Simulation summary

DFT (r2SCAN) run on In-Ga-O in the amorphous phase (In:Ga at. ratio 3:1), O atom (bonded to 3 In and 1 Ga; 3.96 Å from the defect) at interstitial H (charge -1; as H on metal; nearest metals Ga at 1.6 Å, In at 2.3 Å, In at 3.0 Å, Ga at 3.4 Å and In at 3.5 Å) (remark: such values missed their lab check; a learned potential made the glass; usually not the lowest form at this charge; includes a lasting rearrangement of the glass) finished: ¹⁷O quadrupole coupling C_Q (eQV_zz/h) = -2.53 MHz, quadrupolar asymmetry parameter η_Q = 0.49
hybrid DFT (HSE06) run on wurtzite AlN (P63mc), Cr on Al's site, net spin 3 μB at charge 0 and 4 μB at charge -1 (remark: such energies were too low in their lab check) finished: vertical optical emission energy, conduction band to defect, charge 0 before capture = 1.19 eV, E_opt (vertical), electron photoionization to the conduction band from charge -1 = 2.82 eV, vertical emission energy for recombination of a valence band hole with the defect in charge state -1 = 2.78 eV, vertical optical transition energy for hole ionization at q = 0 = 4.40 eV
DFT (PBEsol) run on CoAl (Pm-3m), in tension along [100], other stresses relaxed (remark: the same calculation in r2SCAN missed its lab check; in r2SCAN an instability sets in before the peak) finished: ideal tensile strength (first maximum of the true stress) = 46.2 GPa
r2SCAN+rVV10 run on bare bixbyite In2O3(111), surface In atom (bonded to 5 O, and to F of the adsorbate; 0.8 Å below the adsorbate-free surface's top heavy atom; one of 2 alike) beside reacted XeF2 (split into FXe (on O) and F (on In)), coverage 0.56 per nm² (remark: other products may be lower) finished: shortest In–O bond length = 2.12 Å, distance from In to its farthest bonded O neighbor = 2.29 Å, substrate–adsorbate bond distance d(In–F) = 2.21 Å
optB88-vdW on rev-vdW-DF2 geometries run on uncoated rutile-phase SnO2(110), ordered monolayer of the amine C18H39N (R-NH2 → RNH2*, R = octadecyl), surface density 3.11 molecules per nm², 2 in each cell (remark: not checked against measurements; sensitive to the slab's thickness) finished: energy of reaction per attached molecule starting from the unfunctionalised substrate and the gas (negative if downhill) = -3.89 eV
hybrid DFT (HSE06) run on zircon (ZrSiO4), fluorine-for-oxygen substitution paired with a phosphorus-for-silicon substitution, charge -1, spin 1/2, about C1 symmetry, nucleus: P with 3 O at 1.62 to 1.65 Å, part of the defect, 3.06 Å from the atom with the most spin (remark: this charge is never the stable one; the isotropic part lacks core polarization) finished: ³¹P Fermi contact hyperfine constant = 265 MHz, ³¹P anisotropic hyperfine coupling constant b (A∥ = a + 2b) = 11.1 MHz
LAK on r2SCAN geometries run on In-Zn-O in the amorphous phase (In:Zn at. ratio 5:1), Zn atom (bonded to 4 O; 2.36 Å from the defect) at two interstitial H from a split H2 (charge 0; as one H on metal and a hydroxyl; the metals nearest to either H are In at 1.8 Å, Zn at 2.3 Å, Zn at 2.4 Å, In at 2.8 Å and In at 2.8 Å) (remark: such values missed their lab check; a learned potential made the glass) finished: nuclear quadrupole coupling constant C_Q of ⁶⁷Zn = -29.1 MHz
r2SCAN+rVV10 run on clean InAs(001) β2(2×4), reaction CCl4(g) → CCl3* + Cl* (dissociative adsorption; CCl3 goes to the As atom and Cl to the In atom) at a threefold atom at the trench's edge and the dimer atom that it bears (bare In and bare As), A = 2.96 nm² per surface cell (remark: not checked against measurements) finished: reactant adsorption energy (negative if bound) = -0.52 eV, energy change on going from the separated reactants to the product = -2.18 eV
DFT (r2SCAN) run on beta-gallium oxide, titanium-for-gallium substitution paired with the oxygen vacancy, Ga site with 6 O neighbours at a mean 2.00 Å and O site with 3 Ga neighbours at a mean 1.87 Å, magnetic moment 0 μ_B at q = +1 and 1 μ_B at q = 0 (remark: the pair isn't bound at some charges; such energies were too low in their lab check) finished: E_opt (vertical), electron photoionization to the conduction band from charge 0 = 1.30 eV
r2SCAN+rVV10 run on rock-salt ZnO with 8.33% of the cations replaced by Li and 4.17% of the O atoms removed for charge neutrality, σ = 0, single SQS configuration, Zn44Li4O46 finished: mean Bader charge on Zn atoms = 1.32 e, mean Bader charge on Li atoms = 0.91 e, mean Bader charge on O atoms = -1.34 e
DFT (r2SCAN) run on ordered In0.25Al0.75As (P-43m), molybdenum at an interstitial site, alloy with an ordered atomic arrangement finished: Bader charge of the Mo atom in charge state +3 = 0.69 e, Bader charge of the Mo atom in charge state +2 = 0.36 e, Bader charge of the Mo atom in charge state +1 = 0.01 e, Bader charge of the Mo atom in charge state 0 = -0.28 e
DFT (PBEsol) run on polar orthorhombic (Pca21) Hf0.5Zr0.5O2 with Al on 6.25% of the cation sites and Cl on 3.12% of the anion sites, stress-free, one quasi-random Hf15Zr15Al2O62Cl2 cell finished: ⟨ε^S⟩, static relative permittivity = 25.2, low-frequency dielectric constant along [100], the long axis, at constant strain = 20.2, static relative permittivity ε_r along the b axis at constant strain = 27.4, static relative permittivity ε_r along the polar c-axis at constant strain = 28.1